Simulation summary

transition-state theory on ωB97M-V//r2SCAN+rVV10 gives (cyclopentadienyl)tris(dimethylamido)hafnium adsorbed on a full inhibitor layer of octylphosphonic acid (bound by OctPO3H2 + OH* → PC8H18O3* + H2O; 4.1 per nm²) on non-crystalline SiO2 with 4.1 surface OH groups per square nanometer (cell footprint 1.45 nm²) (remark: not checked against measurements; one patch of a glass that a learned potential made; the slab has a lower form; with estimated vibrations) a log10 of the molecular desorption rate constant in s⁻¹ at 150 °C of 11.1 and a log10 of the molecular desorption rate constant in s⁻¹ at 250 °C of 12.6.

transition-state theory on rev-vdW-DF2//r2SCAN+rVV10 predicts that tetrakis(dimethylamido)hafnium adsorbed on a full inhibitor layer of butyl(dimethylamino)dimethylsilane (bound by SiMe2(nBu)(NMe2) + H* → SiC6H15* + C2H7N; 2.5 per nm²) on non-crystalline HfO2 with 6.7 surface OH groups per square nanometer (cell footprint 1.19 nm²) (remark: not checked against measurements; one patch of a glass that a learned potential made; with estimated vibrations) has a log10 of the molecular desorption rate constant in s⁻¹ at 150 °C of 12.1.

transition-state theory on r2SCAN+rVV10 predicts that dicarbonyl(cyclopentadienyl)(ethyl)ruthenium adsorbed on a full inhibitor layer of acetylacetone (enol) (bound by Hacac → C5H7O2* + ½ H2; 3.4 per nm²) on bare TiN(100) (1.78 nm² cell) (remark: not checked against measurements; its electronic state is in doubt; with estimated vibrations) has a log10 of the molecular desorption rate constant in s⁻¹ at 150 °C of 12.8.

transition-state theory on rev-vdW-DF2//r2SCAN+rVV10 gives SiH3(NSi2H6) adsorbed on a full inhibitor layer of butanethiol (bound by BuSH → C4H9S* + ½ H2; 6.1 per nm²), less one molecule per cell, on clean tungsten (110) surface (cell footprint 1.48 nm²) (remark: not checked against measurements; its electronic state is in doubt; the reference layer relaxed to a lower form; with estimated vibrations) a log10 of the molecular desorption rate constant in s⁻¹ at 150 °C of 12.8.

transition-state theory on rev-vdW-DF2//r2SCAN+rVV10 gives bis(ethylcyclopentadienyl)ruthenium adsorbed on a full inhibitor layer of imidazole (bound by imidazole → C3H3N2* + ½ H2; 6.1 per nm²), less one molecule per cell, on clean copper (111) surface (cell footprint 1.48 nm²) (remark: not checked against measurements; with estimated vibrations) a log10 of the molecular desorption rate constant in s⁻¹ at 150 °C of 12.3.

transition-state theory on optB88-vdW//r2SCAN+rVV10 gives H2 adsorbed on β-Si3N4(0001) with 6.0 OH and 6.0 NH per nm², carrying the product of O-H* + Mo(NtBu)2(NMe2)2 → O-Mo(NtBu)2(NMe2)* + HNMe2 (cell footprint 1.50 nm²) (remark: not checked against measurements; the precursor's own reaction is doubtful; the slab has a lower form) a log10 of the molecular desorption rate constant in s⁻¹ at 150 °C of 12.6, a log10 of the molecular desorption rate constant in s⁻¹ at 250 °C of 12.7, a log10 of the molecular desorption rate constant in s⁻¹ at 350 °C of 12.7 and a log10 of the molecular desorption rate constant in s⁻¹ at 450 °C of 12.7.

transition-state theory on rev-vdW-DF2//r2SCAN+rVV10 gives bis(ethylcyclopentadienyl)ruthenium adsorbed on a full inhibitor layer of butanethiol (bound by BuSH → C4H9S* + ½ H2; 5.0 per nm²), less one molecule per cell, on O-precovered Mo(110) (θ = 0.5 ML, threefold hollows, 2×1 structure) (cell footprint 1.82 nm²) (remark: not checked against measurements; a better pose may have been missed; the reference layer relaxed to a lower form; with estimated vibrations) a log10 of the molecular desorption rate constant in s⁻¹ at 150 °C of 12.8.